Calculated properties

When CoNi5O6 [#164] (ε_biax = -1.2% in the (0001) plane) is calculated with AM05, the density of states N(E) averaged over approximately EF ± 0.4 eV is 0.409 states/eV per atom, the spin polarisation of the electronic states near the Fermi level is -36.53 %, the highest spin moment of any atom is 2.283 μB, the elastic strain energy is 1.724 meV atom⁻¹ and the mean in-plane normal stress in the tension-positive convention is -2.596 GPa. We ran LDA on ordered Sn0.125Si0.875 [#11] and found that its density of states N(E) averaged over approximately EF ± 0.4 eV is 0.124 states/eV per atom. We ran GFN1-xTB (tight binding) on NbWS2Se2 [Pm] and found that its density of states N(E) averaged over approximately EF ± 0.4 eV is 0.524 states/eV per atom. When Mg2Cu2SiGeO8 [#44] (ε_biax = +1.2% in the (100) plane) is calculated with GGA-PBEsol, the density of states N(E) averaged over approximately EF ± 0.4 eV is 0.317 states/eV per atom, the spin polarisation of the electronic states near the Fermi level is -74.42 %, the highest spin moment of any atom is 0.592 μB, the elastic strain energy is 2.582 meV atom⁻¹ and the mean in-plane normal stress in the tension-positive convention is 3.792 GPa. We ran LAK on HfV5CN5 [#156] (ε_biax = -3.6% in the (0001) plane) and found that its density of states N(E) averaged over approximately EF ± 0.4 eV is 0.510 states/eV per atom. We ran MS2 on Sr3Fe2O6 [#139] and found that its density of states N(E) averaged over approximately EF ± 0.4 eV is 0.239 states/eV per atom, its spin polarisation of the electronic states near the Fermi level is -55.55 % and its highest spin moment of any atom is 0.979 μB. We ran GFN1-xTB (tight binding) on TaMo3S8 [#187] (ε_biax = +1.5% in the (0001) plane) (remark: doubtful: it relaxed to a cell whose proportions differ from the given one's by over 8%) and found that its density of states N(E) averaged over approximately EF ± 0.4 eV is 0.226 states/eV per atom, its elastic strain energy is 4.813 meV atom⁻¹ and its mean in-plane normal stress in the tension-positive convention is 2.740 GPa. We ran vdW-DF on Ti3NbCo8 [R3m] and found that its density of states N(E) averaged over approximately EF ± 0.4 eV is 1.423 states/eV per atom.